Computed values

crystal; symmetry; system; method; result; observed
Ca3In4Ge2; No. 157; neutral In vacancy (V_In) (12-fold site), 27-atom cell, from the pure elements; r2SCAN; energy of formation 0.3 eV; -
Na2Pb2S3; No. 12; -; r2SCAN; "polycrystalline shear modulus in the Voigt-Reuss-Hill approximation 14.14 GPa; aggregate Young's modulus Y (VRH) 35.61 GPa; ν (Hill average) 0.259; polycrystalline longitudinal sound velocity 3.077 km/s; transverse elastic wave velocity in the polycrystal 1.754 km/s; elastic Debye temperature θD 189.5 K"; -
In2O3; No. 148; (11-20)-oriented surface, 11.1 Å film; r2SCAN+D3(BJ)-ATM; CBM depth below vacuum 5.5 eV; In2O3 (Ia-3): electron affinity 4.45 eV
ordered AlP0.625Sb0.375; No. 38; Si-on-P substitution (Si_P) (site 1 of 4), 1 in 20; r2SCAN; substitution energy 2.1 eV; -